DFT results

| Formula | Space group | Case | Functional | Remark | Result |
|---|---|---|---|---|---|
| LaLuO₃ (lanthanum lutetium oxide) | P3m1 | - | SevenNet-l3i5+D3(BJ) (machine-learned potential) | - | lowest optical phonon at the zone centre (negative if imaginary) 93.35 cm⁻¹ |
| Si₂SnGeO₈ | Cmm2 | - | PBEsol | - | lowest optical phonon at the zone centre (negative if imaginary) 164.7 cm⁻¹; mean electronic relative permittivity 3.992; long-wavelength refractive index (mean over directions) 1.998 |
| CdZnSSe | Pmm2 | +0.8% uniaxial strain along [001] | Stillinger-Weber (force field) | - | lowest optical phonon at the zone centre (negative if imaginary) 126.0 cm⁻¹ |
| SrAl₂HfO₆ | R32 | - | MACE-MPA-0 (machine-learned potential) | - | lowest optical phonon at the zone centre (negative if imaginary) -227.2 cm⁻¹ |
| B2 AuZn | - | +1.5% shear strain between [001] and [110] | MACE-MPA-0 (machine-learned potential) | - | lowest optical phonon at the zone centre (negative if imaginary) 118.8 cm⁻¹ |
| titanium(IV) oxide-II | - | - | SevenNet-l3i5+D3(BJ) (machine-learned potential) | - | lowest optical phonon at the zone centre (negative if imaginary) 129.3 cm⁻¹ |
| Sn₃Si₅ | P4̄3m | - | GFN1-xTB (tight binding) | - | lowest optical phonon at the zone centre (negative if imaginary) 30.19 cm⁻¹ |
| rutile-type ZrO2 | P42/mnm | - | r2SCAN | - | lowest optical phonon at the zone centre (negative if imaginary) 118.8 cm⁻¹ |
| SnSi₃O₈ | C2 | - | rigid-ion Morse (force field) | - | lowest optical phonon at the zone centre (negative if imaginary) 87.38 cm⁻¹ |
| RbLuSe₂ | R3̄m | +4.5% shear strain between [11-20] and [1-100] | SevenNet-0 (machine-learned potential) | - | lowest optical phonon at the zone centre (negative if imaginary) 56.15 cm⁻¹ |
| B2NP | P3m1 | - | GFN1-xTB (tight binding) | doubtful: it relaxed to a cell whose proportions differ from the given one's by over 8% | lowest optical phonon at the zone centre (negative if imaginary) -44.96 cm⁻¹ |
| RhPtCu2Al8 | C222 | - | MACE-MPA-0 (machine-learned potential) | - | lowest optical phonon at the zone centre (negative if imaginary) 69.44 cm⁻¹ |
| PtAgCu2 | R3m | - | SevenNet-l3i5 (machine-learned potential) | - | lowest optical phonon at the zone centre (negative if imaginary) 50.52 cm⁻¹ |
| La2Si2O7 | Cmc21 | - | SevenNet-l3i5 (machine-learned potential) | - | lowest optical phonon at the zone centre (negative if imaginary) -130.9 cm⁻¹ |
| B1 lithium chloride | - | +2% biaxial strain in the (001) plane, other dimensions held | PBE+D4 | - | lowest optical phonon at the zone centre (negative if imaginary) 149.6 cm⁻¹ |
| SiC (carborundum) | R3̄m | - | LDA | - | lowest optical phonon at the zone centre (negative if imaginary) 193.2 cm⁻¹ |
| ReSSe | P3̄m1 | - | LDA | - | lowest optical phonon at the zone centre (negative if imaginary) 26.17 cm⁻¹ |
| CrAsO4 | Cmcm | - | PET-OMat-S+D3(BJ) (machine-learned potential) | not the ground state | lowest optical phonon at the zone centre (negative if imaginary) 141.1 cm⁻¹ |
| CdZnSeTe | R3m | - | PBE | - | lowest optical phonon at the zone centre (negative if imaginary) 35.48 cm⁻¹ |
| CuGaO₂ (copper(I) gallium oxide) | R3m | - | SevenNet-l3i5 (machine-learned potential) | - | lowest optical phonon at the zone centre (negative if imaginary) 65.99 cm⁻¹ |
| Y2Sc3N5 | I4/mmm | - | PBEsol | - | lowest optical phonon at the zone centre (negative if imaginary) 126.5 cm⁻¹ |
| NaLiTa₂O₆ | Fm3̄m | - | MACE-MPA-0+D3(BJ) (machine-learned potential) | - | lowest optical phonon at the zone centre (negative if imaginary) -239.4 cm⁻¹ |
| tungstenite (tungsten(IV) sulfide) | P6₃/mmc | +3% biaxial strain in the (0001) plane | LDA | - | lowest optical phonon at the zone centre (negative if imaginary) 26.50 cm⁻¹ |
| beta-Sn | I41/amd | - | PBEsol | - | lowest optical phonon at the zone centre (negative if imaginary) 44.70 cm⁻¹ |